Computed values

Calculations on the (010) surface of ZrPtSi in Pnma (3.9 Å film) with DFT (PBE) yield a work function of 4.28 eV.